Q: What does HSE06 at r²SCAN's lattice give for the point defect P_Ga in zinc-blende gallium monoarsenide (q = +2, point group Td)?
A: The mean distance from P to 4 As neighbours (for the defect's P, 64-site cell, one k-point) is 2.381 Å.